DFT results

| crystal | space group | experiment | theory | energy of formation [eV per atom] |
|---|---|---|---|---|
| Ba3Ga3Ge2TaO14 | P321 | - | hybrid DFT (HSE06) | -2.46 |
| UFeRh2 | P4/mmm | - | DFT (r2SCAN) | -0.50 |
| YCu2ScTe4 | P2/m | - | hybrid DFT (HSE06) | -1.05 |
| Li4AlTiSi2O8(PO4) | Cc | - | DFT (r2SCAN) | -2.81 |
| Mn23B6 | Fm-3m | - | DFT (r2SCAN) | -0.15 |
| Ag8Bi7MoF32 | C2/m | - | r²SCAN0 | -2.17 |
| Pb2TiO4 | Pnma | - | r²SCANh | -2.06 |
| CuAuTe4 | P2/c | - | r²SCAN+rVV10 | -0.07 |
| Ag8Al7HfTe16 | I-4 | - | DFT (PBEsol) | -0.27 |
| CsRb2Sb2Cl9 | P-3m1 | - | r²SCAN+rVV10 | -1.67 |
| Ag16Be7Ge8VS32 | C2 | - | r²SCANh | -0.56 |
| Cd31TiSe32 | Pm-3m | - | DFT (r2SCAN) | -0.68 |
| AgIn2AsS2 | I-4m2 | - | r²SCAN+rVV10 | -0.46 |
| 1T-Li2MnO2 | - | - | DFT (r2SCAN) | -1.93 |
| Cs12KAu4 | Im-3 | - | DFT (r2SCAN) | -0.15 |
| Mn3ZnC | Pm-3m | - | DFT (r2SCAN) | -0.12 |
| farringtonite-type Co3(PO4)2 | P21/c | - | hybrid DFT (HSE06) | -2.08 |
| Ag8Cd4CoSn3Se12S4 | Cm | - | r²SCAN+rVV10 | -0.35 |
| Ag18BiIn8Al9O36 | P-3m1 | - | r²SCANh | -1.58 |
| U3Co2Si7 | Cmmm | - | DFT (r2SCAN) | -0.51 |
| Sc2Zn2Al | Cmmm | - | DFT (r2SCAN) | -0.43 |
| Hg3BeS4 | I-42m | - | r²SCAN+rVV10 | -0.44 |
| TlSb(PO4)2 | P-3 | - | r²SCAN+rVV10 | -2.02 |
| LiNi3O4 | Pm-3m | - | r²SCAN+U | -1.31 |
| BaMg40Zn7N32 | Imm2 | - | r²SCANh | -0.66 |
| Ca2Mn3O8 | R-3m | - | DFT (r2SCAN) | -2.48 |
| CdGaPS | Pca21 | - | DFT (r2SCAN) | -0.64 |
| CaHgPb | P63mc | - | r²SCAN+rVV10 | -0.53 |
| LaAs2P3 | P21/m | - | r²SCAN+rVV10 | -0.61 |
| Al2Si2O7 | C2/m | Al2Si2O7 (metakaolinite): formation enthalpy -3341 kJ/mol (298 K) | DFT (r2SCAN) | -3.08 |
| TbCuGa2 | Cmcm | - | DFT (r2SCAN) | -0.57 |
| Dy3Se4 | I-43d | - | DFT (r2SCAN) | -2.05 |